Computed values

| Formula | Space group | Case | Theory | Remark | Result |
|---|---|---|---|---|---|
| Al<sub>2</sub>AsInP<sub>2</sub> | Cm, monoclinic | (010) face, 10.0 Å film | PET-OMat-S (machine-learned potential) | - | surface energy γ 0.72 J/m2 |
| P<sub>2</sub>Pd<sub>5</sub>Sr<sub>2</sub> | P4/mmm, tetragonal | neutral Sr-site vacancy (V<sub>Sr</sub>) (12-fold site), 36-atom cell, from the pure elements | BEEF-vdW | doubtful: it includes the strain energy of another functional's geometry | formation energy E<sub>f</sub> 2.82 eV |